{"compound": "SnPbS4", "space_group": "I-4", "method": "DFT-PBEsol", "computed band gap [eV]": 0.8}
{"compound": "scandium aluminum nitride ScAl3N4", "space_group": "#6", "method": "GW (G0W0@PBE)", "computed band gap [eV]": 4.7}
{"compound": "lanthanum yttrium lutetium oxide La2YLuO6", "space_group": "#156", "method": "revPBE", "computed band gap [eV]": 4.1}
{"compound": "cubic tricobalt tetraoxide", "system": "at 8 GPa", "method": "DFT-PBEsol", "remark": "doubtful: the gap is so narrow that the bands may be crossed or inverted", "computed band gap [eV]": 0.0}